Calculated properties

| Formula | Space group | System | Theory | Remark | Result |
|---|---|---|---|---|---|
| tetragonal Ta3MoW2Al2 intermetallic | I4mm | - | optB88-vdW | - | density of states within about 0.4 eV of the Fermi level 0.765 states/eV per atom; energy of mixing from Ta2WAl and Mo2WAl in the P4/mmm structure 17.66 meV/atom |
| Ir | R-3m | - | DFT-HSE06 | - | density of states within about 0.2 eV of the Fermi level 0.808 states/eV per atom; mean Fermi velocity 6.670 10⁵ m/s |
| trigonal ordered Cd0.5Hg0.5S | P3m1 | - | DFT (LDA) | doubtful: it includes the strain energy of another functional's geometry | energy of formation -0.5 eV per atom |
| tetragonal Ag2CdSiS4 (100) | I-42m | 11.0 Å thick | DFT (LDA) | doubtful: it includes the strain energy of another functional's geometry | surface energy 0.8 J/m² |
| CaCoPdGe2 | I-4m2 | - | DFT-HSE06 | - | density of states within about 0.2 eV of the Fermi level 0.349 states/eV per atom; spin polarisation near the Fermi level 5.65 %; largest spin moment on one atom 1.817 μB |
| Sn6Te3SeS4 | P1 | - | DFT-PBEsol | - | energy of formation -0.3 eV per atom |
| orthorhombic strontium aluminum germanide Sr3Al2Ge2 (010) | Immm | 12.0 Å thick | HISS | doubtful: it includes the strain energy of another functional's geometry | surface energy 0.9 J/m² |
| tetragonal yttrium ruthenium rhodium carbide YRuRh2C | P4/mmm | neutral Rh vacancy (VRh), supercell of 30 atoms | DFT-r2SCAN | - | mean outward shift of the defect site's first shell of neighbours -0.148 Å; largest shift of a host atom 0.162 Å |
| orthorhombic CrIr5 intermetallic | Amm2 | - | DFT-PBEsol | - | bulk modulus 372 GPa |
| monoclinic magnesium gallium arsenide MgGaAs | C2 | - | DFT (LDA) | - | density of states within about 0.2 eV of the Fermi level 0.018 states/eV per atom |
| triclinic SrCaIrAuIn4 | P1 | - | HISS | doubtful: it includes the strain energy of another functional's geometry | energy of mixing from Sr2IrAuIn4 and Ca2IrAuIn4 in the Amm2 structure 4.367 meV/atom |
| trigonal ordered ZnS0.125Se0.875 | P3m1 | neutral Se vacancy (VSe) (site 5 of 7), supercell of 48 atoms | DFT-HSE06 | - | calculated widest gap near the Fermi level 2.318 eV; calculated gap between filled and empty levels 2.318 eV |